When amorphous zirconium-copper (64 at.% Zr and 36 at.% Cu) is calculated with r²SCAN (remark: a learned potential made the glass), the harmonic lattice specific heat CV at 100 K is 0.219 J/(g K), the harmonic lattice specific heat CV at 150 K is 0.261 J/(g K), the harmonic lattice specific heat CV at 200 K is 0.280 J/(g K), the harmonic lattice specific heat CV at 250 K is 0.289 J/(g K), the harmonic lattice specific heat CV at room temperature is 0.294 J/(g K) and the harmonic lattice specific heat CV at 400 K is 0.300 J/(g K).